Within HSE06 with spin–orbit coupling, holes in Ca3GaN3 (P63/m) is found to have a Seebeck coefficient S at T = 600 K and doping concentration 1e+18 cm⁻³ of 735 uV/K, a Seebeck coefficient S at T = 600 K and doping concentration 1e+19 cm⁻³ of 536 uV/K, a Seebeck coefficient S at T = 600 K and doping concentration 1e+20 cm⁻³ of 338 uV/K and a Seebeck coefficient S at T = 600 K and doping concentration 1e+21 cm⁻³ of 144 uV/K. Holes in Ca3MgO4 (Cmmm) was studied in r²SCAN with spin–orbit coupling, where its Seebeck coefficient S at T = 600 K and doping concentration 1e+18 cm⁻³ equals 753 uV/K, its Seebeck coefficient S at T = 600 K and doping concentration 1e+19 cm⁻³ equals 555 uV/K, its Seebeck coefficient S at T = 600 K and doping concentration 1e+20 cm⁻³ equals 359 uV/K and its Seebeck coefficient S at T = 600 K and doping concentration 1e+21 cm⁻³ equals 179 uV/K. Electrons in the conduction band of NH4GaF4 (No. 140) was studied in r²SCAN with spin–orbit coupling, where its Seebeck coefficient S at T = 600 K and doping concentration 1e+18 cm⁻³ equals -500 uV/K, its Seebeck coefficient S at T = 600 K and doping concentration 1e+19 cm⁻³ equals -304 uV/K and its Seebeck coefficient S at T = 600 K and doping concentration 1e+20 cm⁻³ equals -128 uV/K. Electrons in the conduction band of luzonite Ga3AlAs4 was studied in r²SCAN with spin–orbit coupling, where its Seebeck coefficient S at T = 600 K and doping concentration 1e+18 cm⁻³ equals -408 uV/K, its Seebeck coefficient S at T = 600 K and doping concentration 1e+19 cm⁻³ equals -246 uV/K and its Seebeck coefficient S at T = 600 K and doping concentration 1e+20 cm⁻³ equals -124 uV/K. Holes in the valence band of K3HSe2O8 (No. 15) was studied in HSE06 with spin–orbit coupling, where its Seebeck coefficient S at T = 600 K and doping concentration 1e+18 cm⁻³ equals 770 uV/K, its Seebeck coefficient S at T = 600 K and doping concentration 1e+19 cm⁻³ equals 572 uV/K, its Seebeck coefficient S at T = 600 K and doping concentration 1e+20 cm⁻³ equals 374 uV/K and its Seebeck coefficient S at T = 600 K and doping concentration 1e+21 cm⁻³ equals 181 uV/K. Within HSE06 with spin–orbit coupling, holes in the valence band of trirutile ZnTa2O6 is found to have a Seebeck coefficient S at T = 600 K and doping concentration 1e+18 cm⁻³ of 683 uV/K, a Seebeck coefficient S at T = 600 K and doping concentration 1e+19 cm⁻³ of 485 uV/K, a Seebeck coefficient S at T = 600 K and doping concentration 1e+20 cm⁻³ of 292 uV/K and a Seebeck coefficient S at T = 600 K and doping concentration 1e+21 cm⁻³ of 136 uV/K. Holes in CeSiO4 (I41/amd) was studied in HSE06 with spin–orbit coupling, where its Seebeck coefficient S at T = 600 K and doping concentration 1e+18 cm⁻³ equals 812 uV/K, its Seebeck coefficient S at T = 600 K and doping concentration 1e+19 cm⁻³ equals 613 uV/K, its Seebeck coefficient S at T = 600 K and doping concentration 1e+20 cm⁻³ equals 415 uV/K and its Seebeck coefficient S at T = 600 K and doping concentration 1e+21 cm⁻³ equals 219 uV/K. Within r²SCAN with spin–orbit coupling, electrons in the conduction band of SrAg2GeSe4 (No. 23) (remark: The undoped crystal's own electrons and holes change the coefficient by 10 μV/K or more up to 10¹⁹ per cm³ at 600 K and up to 10¹⁹ at 900 K, and the second set's often at heavier doping and lower temperature too. Those values hang on the gap, and on giving electrons and holes the same relaxation time. r2SCAN usually makes a gap too narrow. HSE06 gives these bands a gap of 0.73 eV) is found to have a Seebeck coefficient S at T = 600 K and doping concentration 1e+18 cm⁻³ of -113 uV/K, a Seebeck coefficient S at T = 600 K and doping concentration 1e+19 cm⁻³ of -295 uV/K, a Seebeck coefficient S at T = 600 K and doping concentration 1e+20 cm⁻³ of -144 uV/K and a Seebeck coefficient S at T = 600 K and doping concentration 1e+21 cm⁻³ of -75 uV/K. Within r²SCAN with spin–orbit coupling, electrons in ThCuPO (P4/nmm) (remark: The undoped crystal's own electrons and holes change the coefficient by 10 μV/K or more up to 10²⁰ per cm³ at 300 K, up to 10²⁰ at 600 K and up to 10²⁰ at 900 K, and the second set's often at heavier doping and lower temperature too. Those values, of which some even have their sign reversed, hang on the overlap, and on giving electrons and holes the same relaxation time. r2SCAN can close a real gap) is found to have a Seebeck coefficient S at T = 600 K and doping concentration 1e+18 cm⁻³ of -1 uV/K, a Seebeck coefficient S at T = 600 K and doping concentration 1e+19 cm⁻³ of -6 uV/K, a Seebeck coefficient S at T = 600 K and doping concentration 1e+20 cm⁻³ of -40 uV/K and a Seebeck coefficient S at T = 600 K and doping concentration 1e+21 cm⁻³ of -39 uV/K. Holes in the valence band of LaCuO2 (No. 194) was studied in r²SCAN with spin–orbit coupling, where its Seebeck coefficient S at T = 600 K and doping concentration 1e+18 cm⁻³ equals 884 uV/K, its Seebeck coefficient S at T = 600 K and doping concentration 1e+19 cm⁻³ equals 685 uV/K, its Seebeck coefficient S at T = 600 K and doping concentration 1e+20 cm⁻³ equals 487 uV/K and its Seebeck coefficient S at T = 600 K and doping concentration 1e+21 cm⁻³ equals 290 uV/K. Within r²SCAN with spin–orbit coupling, holes in the valence band of BaAg2SnSeS3 (No. 1) (remark: The undoped crystal's own electrons and holes change the coefficient by 10 μV/K or more up to 10¹⁸ per cm³ at 900 K, and the second set's often at heavier doping and lower temperature too. Those values hang on the gap, and on giving electrons and holes the same relaxation time. r2SCAN usually makes a gap too narrow. HSE06 gives these bands a gap of 1.21 eV) is found to have a Seebeck coefficient S at T = 600 K and doping concentration 1e+18 cm⁻³ of 487 uV/K, a Seebeck coefficient S at T = 600 K and doping concentration 1e+19 cm⁻³ of 293 uV/K and a Seebeck coefficient S at T = 600 K and doping concentration 1e+20 cm⁻³ of 122 uV/K. Holes in the valence band of SbO2 (No. 52) was studied in HSE06 with spin–orbit coupling, where its Seebeck coefficient S at T = 600 K and doping concentration 1e+18 cm⁻³ equals 739 uV/K, its Seebeck coefficient S at T = 600 K and doping concentration 1e+19 cm⁻³ equals 541 uV/K, its Seebeck coefficient S at T = 600 K and doping concentration 1e+20 cm⁻³ equals 343 uV/K and its Seebeck coefficient S at T = 600 K and doping concentration 1e+21 cm⁻³ equals 150 uV/K. Electrons in the conduction band of Cu2ZnSnS4 (No. 112) was studied in r²SCAN with spin–orbit coupling (remark: The undoped crystal's own electrons and holes change the coefficient by 10 μV/K or more up to 10¹⁸ per cm³ at 600 K and up to 10¹⁹ at 900 K, and the second set's often at heavier doping and lower temperature too. Those values hang on the gap, and on giving electrons and holes the same relaxation time. r2SCAN usually makes a gap too narrow. HSE06 gives these bands a gap of 1.28 eV), where its Seebeck coefficient S at T = 600 K and doping concentration 1e+18 cm⁻³ equals -312 uV/K, its Seebeck coefficient S at T = 600 K and doping concentration 1e+19 cm⁻³ equals -162 uV/K and its Seebeck coefficient S at T = 600 K and doping concentration 1e+20 cm⁻³ equals -88 uV/K. Holes in the valence band of CsSmO2 (No. 194) was studied in HSE, where its Seebeck coefficient S at T = 600 K and doping concentration 1e+18 cm⁻³ equals 813 uV/K, its Seebeck coefficient S at T = 600 K and doping concentration 1e+19 cm⁻³ equals 615 uV/K, its Seebeck coefficient S at T = 600 K and doping concentration 1e+20 cm⁻³ equals 420 uV/K and its Seebeck coefficient S at T = 600 K and doping concentration 1e+21 cm⁻³ equals 243 uV/K. Within HSE06 with spin–orbit coupling, holes in the valence band of Cu2AlBS4 (No. 82) is found to have a Seebeck coefficient S at T = 600 K and doping concentration 1e+18 cm⁻³ of 740 uV/K, a Seebeck coefficient S at T = 600 K and doping concentration 1e+19 cm⁻³ of 542 uV/K, a Seebeck coefficient S at T = 600 K and doping concentration 1e+20 cm⁻³ of 349 uV/K and a Seebeck coefficient S at T = 600 K and doping concentration 1e+21 cm⁻³ of 178 uV/K. Within HSE06 with spin–orbit coupling, electrons in the conduction band of benitoite-type KMgP3O9 is found to have a Seebeck coefficient S at T = 600 K and doping concentration 1e+18 cm⁻³ of -498 uV/K, a Seebeck coefficient S at T = 600 K and doping concentration 1e+19 cm⁻³ of -302 uV/K and a Seebeck coefficient S at T = 600 K and doping concentration 1e+20 cm⁻³ of -128 uV/K. Electrons in the conduction band of Zn3GaRhO6 (No. 160) was studied in r²SCAN with spin–orbit coupling (remark: The undoped crystal's own electrons and holes change the coefficient by 10 μV/K or more up to 10¹⁸ per cm³ at 900 K, and the second set's often at heavier doping and lower temperature too. Those values hang on the gap, and on giving electrons and holes the same relaxation time. r2SCAN usually makes a gap too narrow. HSE06 gives these bands a gap of 2.30 eV), where its Seebeck coefficient S at T = 600 K and doping concentration 1e+18 cm⁻³ equals -445 uV/K, its Seebeck coefficient S at T = 600 K and doping concentration 1e+19 cm⁻³ equals -252 uV/K and its Seebeck coefficient S at T = 600 K and doping concentration 1e+20 cm⁻³ equals -92 uV/K. Electrons in the conduction band of Ba(PF6)2 (No. 115) was studied in HSE06 with spin–orbit coupling, where its Seebeck coefficient S at T = 600 K and doping concentration 1e+18 cm⁻³ equals -523 uV/K, its Seebeck coefficient S at T = 600 K and doping concentration 1e+19 cm⁻³ equals -327 uV/K and its Seebeck coefficient S at T = 600 K and doping concentration 1e+20 cm⁻³ equals -146 uV/K. Within r²SCAN with spin–orbit coupling, electrons in the conduction band of orthorhombic LaTaO4 is found to have a Seebeck coefficient S at T = 600 K and doping concentration 1e+18 cm⁻³ of -700 uV/K, a Seebeck coefficient S at T = 600 K and doping concentration 1e+19 cm⁻³ of -502 uV/K, a Seebeck coefficient S at T = 600 K and doping concentration 1e+20 cm⁻³ of -310 uV/K and a Seebeck coefficient S at T = 600 K and doping concentration 1e+21 cm⁻³ of -143 uV/K. Within r²SCAN with spin–orbit coupling, holes in the valence band of Sn3O4 (No. 135) is found to have a Seebeck coefficient S at T = 600 K and doping concentration 1e+18 cm⁻³ of 721 uV/K, a Seebeck coefficient S at T = 600 K and doping concentration 1e+19 cm⁻³ of 523 uV/K, a Seebeck coefficient S at T = 600 K and doping concentration 1e+20 cm⁻³ of 326 uV/K and a Seebeck coefficient S at T = 600 K and doping concentration 1e+21 cm⁻³ of 139 uV/K. Within HSE06 with spin–orbit coupling, electrons in SrCu2SiSe4 (I222) is found to have a Seebeck coefficient S at T = 600 K and doping concentration 1e+18 cm⁻³ of -458 uV/K, a Seebeck coefficient S at T = 600 K and doping concentration 1e+19 cm⁻³ of -264 uV/K and a Seebeck coefficient S at T = 600 K and doping concentration 1e+20 cm⁻³ of -101 uV/K. Holes in the valence band of Ba3HfSn2O9 (No. 164) was studied in r²SCAN with spin–orbit coupling, where its Seebeck coefficient S at T = 600 K and doping concentration 1e+18 cm⁻³ equals 802 uV/K, its Seebeck coefficient S at T = 600 K and doping concentration 1e+19 cm⁻³ equals 604 uV/K, its Seebeck coefficient S at T = 600 K and doping concentration 1e+20 cm⁻³ equals 405 uV/K and its Seebeck coefficient S at T = 600 K and doping concentration 1e+21 cm⁻³ equals 208 uV/K. Holes in the valence band of KInBr3 (No. 147) was studied in HSE06 with spin–orbit coupling, where its Seebeck coefficient S at T = 600 K and doping concentration 1e+18 cm⁻³ equals 684 uV/K, its Seebeck coefficient S at T = 600 K and doping concentration 1e+19 cm⁻³ equals 485 uV/K, its Seebeck coefficient S at T = 600 K and doping concentration 1e+20 cm⁻³ equals 288 uV/K and its Seebeck coefficient S at T = 600 K and doping concentration 1e+21 cm⁻³ equals 95 uV/K. Electrons in SrLaAgSe2S (Cmcm) was studied in HSE06 with spin–orbit coupling, where its Seebeck coefficient S at T = 600 K and doping concentration 1e+18 cm⁻³ equals -549 uV/K, its Seebeck coefficient S at T = 600 K and doping concentration 1e+19 cm⁻³ equals -352 uV/K, its Seebeck coefficient S at T = 600 K and doping concentration 1e+20 cm⁻³ equals -170 uV/K and its Seebeck coefficient S at T = 600 K and doping concentration 1e+21 cm⁻³ equals -54 uV/K. Within r²SCAN with spin–orbit coupling, holes in the valence band of stannite Cu2CdSiTe4 (No. 121) (remark: The undoped crystal's own electrons and holes change the coefficient by 10 μV/K or more up to 10¹⁸ per cm³ at 600 K and up to 10¹⁹ at 900 K, and the second set's often at heavier doping and lower temperature too. Those values hang on the gap, and on giving electrons and holes the same relaxation time. r2SCAN usually makes a gap too narrow. HSE06 gives these bands a gap of 1.10 eV) is found to have a Seebeck coefficient S at T = 600 K and doping concentration 1e+18 cm⁻³ of 522 uV/K, a Seebeck coefficient S at T = 600 K and doping concentration 1e+19 cm⁻³ of 346 uV/K, a Seebeck coefficient S at T = 600 K and doping concentration 1e+20 cm⁻³ of 170 uV/K and a Seebeck coefficient S at T = 600 K and doping concentration 1e+21 cm⁻³ of 71 uV/K. Within r²SCAN with spin–orbit coupling, electrons in PbTi4(PO4)6 (R-3) (remark: The electrons are so heavy that they may hop rather than move in bands, which the calculation assumes) is found to have a Seebeck coefficient S at T = 600 K and doping concentration 1e+18 cm⁻³ of -872 uV/K, a Seebeck coefficient S at T = 600 K and doping concentration 1e+19 cm⁻³ of -674 uV/K, a Seebeck coefficient S at T = 600 K and doping concentration 1e+20 cm⁻³ of -475 uV/K and a Seebeck coefficient S at T = 600 K and doping concentration 1e+21 cm⁻³ of -278 uV/K. Within HSE06 with spin–orbit coupling, electrons in the conduction band of CuAuAl2Te4 (No. 82) is found to have a Seebeck coefficient S at T = 600 K and doping concentration 1e+18 cm⁻³ of -332 uV/K, a Seebeck coefficient S at T = 600 K and doping concentration 1e+19 cm⁻³ of -163 uV/K and a Seebeck coefficient S at T = 600 K and doping concentration 1e+20 cm⁻³ of -126 uV/K. Within r²SCAN with spin–orbit coupling, holes in the valence band of Sr2Sn3O8 (No. 12) (remark: The holes are so heavy that they may hop rather than move in bands, which the calculation assumes) is found to have a Seebeck coefficient S at T = 600 K and doping concentration 1e+18 cm⁻³ of 815 uV/K, a Seebeck coefficient S at T = 600 K and doping concentration 1e+19 cm⁻³ of 617 uV/K, a Seebeck coefficient S at T = 600 K and doping concentration 1e+20 cm⁻³ of 419 uV/K and a Seebeck coefficient S at T = 600 K and doping concentration 1e+21 cm⁻³ of 222 uV/K. Holes in the valence band of LiBrO4·3H2O (No. 186) was studied in HSE06 with spin–orbit coupling, where its Seebeck coefficient S at T = 600 K and doping concentration 1e+18 cm⁻³ equals 804 uV/K, its Seebeck coefficient S at T = 600 K and doping concentration 1e+19 cm⁻³ equals 606 uV/K, its Seebeck coefficient S at T = 600 K and doping concentration 1e+20 cm⁻³ equals 408 uV/K and its Seebeck coefficient S at T = 600 K and doping concentration 1e+21 cm⁻³ equals 215 uV/K. Electrons in the conduction band of Ag5InF8 (No. 12) was studied in r²SCAN with spin–orbit coupling (remark: The undoped crystal's own electrons and holes change the coefficient by 10 μV/K or more up to 10¹⁸ per cm³ at 900 K, and the second set's often at heavier doping and lower temperature too. Those values hang on the gap, and on giving electrons and holes the same relaxation time. r2SCAN usually makes a gap too narrow. HSE06 gives these bands a gap of 2.23 eV), where its Seebeck coefficient S at T = 600 K and doping concentration 1e+18 cm⁻³ equals -491 uV/K, its Seebeck coefficient S at T = 600 K and doping concentration 1e+19 cm⁻³ equals -297 uV/K and its Seebeck coefficient S at T = 600 K and doping concentration 1e+20 cm⁻³ equals -122 uV/K. Within r²SCAN with spin–orbit coupling, electrons in the conduction band of Sr(SCN)2 (No. 15) is found to have a Seebeck coefficient S at T = 600 K and doping concentration 1e+18 cm⁻³ of -769 uV/K, a Seebeck coefficient S at T = 600 K and doping concentration 1e+19 cm⁻³ of -570 uV/K, a Seebeck coefficient S at T = 600 K and doping concentration 1e+20 cm⁻³ of -372 uV/K and a Seebeck coefficient S at T = 600 K and doping concentration 1e+21 cm⁻³ of -172 uV/K. Electrons in the conduction band of ZnBeS2 (No. 26) was studied in HSE06 with spin–orbit coupling, where its Seebeck coefficient S at T = 600 K and doping concentration 1e+18 cm⁻³ equals -614 uV/K, its Seebeck coefficient S at T = 600 K and doping concentration 1e+19 cm⁻³ equals -417 uV/K, its Seebeck coefficient S at T = 600 K and doping concentration 1e+20 cm⁻³ equals -232 uV/K and its Seebeck coefficient S at T = 600 K and doping concentration 1e+21 cm⁻³ equals -99 uV/K.